We ran DFT-PBEsol on the Fe-Co-Ni compound Fe3CoNi8 (space group Cmmm) ((001) biaxial strain, ε = +0.5%) and found that its longest distance from Fe to its first shell of neighbours is 2.477 Å and its strain normal to the (001) plane is -0.550 %.